Within OFR2, NbO₂ (Pa3̄) is found to have an electronic DOS in a window of about ±0.4 eV centered on the Fermi energy of 0.813 states/eV per atom.

Within DFT-HSE06, Y4AsBi2Sb (Cmmm) is found to have an electronic DOS in a window of about ±0.4 eV centered on the Fermi energy of 0.099 states/eV per atom, a maximum zone-centre phonon frequency ω_max of the modelled cell of 195.8 cm-1 and a ΔH_mix relative to Y₄AsSb₃ (Cmmm) and Y₄AsBi₃ (Cmmm) of 10.49 meV per atom.

trigonal BaSi₂ (P3̄m1) was studied in LAK, where its electronic DOS in a window of about ±0.4 eV centered on the Fermi energy equals 0.250 states/eV per atom.

Within DFT-PBEsol, ScCoAl₂ (P4/mmm) is found to have an electronic DOS in a window of about ±0.4 eV centered on the Fermi energy of 0.737 states/eV per atom and a maximum zone-centre phonon frequency ω_max of the modelled cell of 440.8 cm-1.

Ti₃MoRu₂ (P4/mmm) was studied in r²SCAN+SOC, where its electronic DOS in a window of about ±0.4 eV centered on the Fermi energy equals 0.651 states/eV per atom.

Within DFT-HSE06, CuNb₂S₆ (P1̄) is found to have an electronic DOS in a window of about ±0.4 eV centered on the Fermi energy of 0.190 states/eV per atom.

Ir₂AgAuSn₈ (I4/mmm) was studied in DFT (LDA), where its electronic DOS in a window of about ±0.4 eV centered on the Fermi energy equals 0.445 states/eV per atom.

Within DFT (LDA), MnInSn (Pmmm) is found to have an electronic DOS in a window of about ±0.4 eV centered on the Fermi energy of 0.794 states/eV per atom and a largest local magnetic moment (spin contribution) of 2.182 Bohr magnetons.

Within DFT-r2SCAN, Sn₂Si₃ (Imm2) is found to have an electronic DOS in a window of about ±0.4 eV centered on the Fermi energy of 0.066 states/eV per atom.

TaTi₅C₃N₃ (P4mm) was studied in DFT (LDA), where its electronic DOS in a window of about ±0.4 eV centered on the Fermi energy equals 0.323 states/eV per atom.

TiNbN (P4/nmm) was studied in DFT-r2SCAN, where its electronic DOS in a window of about ±0.4 eV centered on the Fermi energy equals 0.512 states/eV per atom and its maximum zone-centre phonon frequency ω_max of the modelled cell equals 595.4 cm-1.

InTaSe₄ (P2/c) was studied in MS2, where its electronic DOS in a window of about ±0.4 eV centered on the Fermi energy equals 0.153 states/eV per atom.

Within DFT-PBEsol, TaVNi₆ (Cmmm) is found to have an electronic DOS in a window of about ±0.4 eV centered on the Fermi energy of 0.659 states/eV per atom, a G_VRH of 109.1 GPa, a Young's modulus E in the Hill approximation of 284.8 GPa, a maximum zone-centre phonon frequency ω_max of the modelled cell of 286.1 cm-1, a ΔH_mix relative to TaNi₃ (I4/mmm) and VNi₃ (I4/mmm) of 12.42 meV per atom and a VRH Poisson's ratio of 0.305.

BaCdAu₂Ag (F222) was studied in DFT-PBEsol, where its electronic DOS in a window of about ±0.4 eV centered on the Fermi energy equals 0.406 states/eV per atom.

Ta₃B₄ (Immm) was studied in DFT-r2SCAN, where its electronic DOS in a window of about ±0.4 eV centered on the Fermi energy equals 0.256 states/eV per atom.

HfTiTa₂Ge₂ (P4mm) was studied in mBEEF, where its electronic DOS in a window of about ±0.4 eV centered on the Fermi energy equals 0.471 states/eV per atom and its ΔH_mix relative to HfTaGe (P4/nmm) and TiTaGe (P4/nmm) equals 9.201 meV per atom.